Calculated properties

Ru(0001) surface with a 1/4 ML p(2×2) oxygen adlayer in hcp hollow sites, C atom (in C7H9Ru; bonded to 3 C and Ru) of the adsorbed product of the step Ru(EtCp)2 → Ru(EtCp)* + EtCp*, coverage 0.99 per nm² | r²SCAN ΔSCF on r²SCAN+rVV10 geometries (remark: its lab check passed, but had no case like this; the product may have lower forms) | C 1s binding energy (referenced to the Fermi level, calibrated to one measured line): 284.91 eV
hydroxylated α-cristobalite SiO₂(101) (single silanols, 4.9 OH/nm²), C atom (in C6H18HfN3OZn; bonded to 3 H and N; one of 6 alike) of the adsorbed product of the step Zn-O-H* + Hf(NMe2)4 → Zn-O-Hf(NMe2)3* + HNMe2 (earlier: ZnMe2 binds at O-H and loses Me as CH4, then H2O replaces the grafted group's Me with OH, releasing CH4), coverage 0.61 per nm² | HSE06 ΔSCF on r²SCAN+rVV10 geometries (remark: its lab check passed, but had no case like this; the product may have lower forms) | C 1s core ionization energy (relative to the vacuum level of the surface with no adsorbate, calibrated using one experimental peak): 291.59 eV